{"compound": "As1 O64 Sc31", "space_group": "Cm", "method": "HSE", "theoretical Eg [eV]": 4.24}
{"compound": "ZrGa2-type TiAl2", "method": "r2SCAN, from the Fermi surface", "⟨ωp⟩ [eV]": 3.54}
{"compound": "MgZnSnO4 (magnesium zinc tin oxide)", "space_group": "Imma", "method": "r2SCAN+U, scaled to measurement", "r²SCAN+U emission energy Eem of Mn²⁺ [eV]": 2.56}
{"compound": "Ag2CdGeSe4", "space_group": "I-4", "system": "(001) surface", "method": "r2SCAN+rVV10", "remark": "may be polar", "γ_surf [J/m^2]": 0.59}
{"compound": "ZrTiNbN4 (zirconium titanium niobium nitride)", "space_group": "Amm2", "method": "r²SCAN", "cell volume per atom [Å³/atom]": 10.8}
{"compound": "potassium digermanate", "space_group": "Cc", "method": "r2SCAN+rVV10", "total magnetic moment per atom [μB/atom]": 0.00}
{"compound": "Ag2CdGeTeSe3", "space_group": "Cm", "method": "HSE", "theoretical smallest direct band-gap energy Eg,dir [eV]": 0.70}
{"compound": "Al2 B2 Ba1 O7", "space_group": "R32", "method": "r²SCAN", "ΔEf [eV per atom]": -3.06}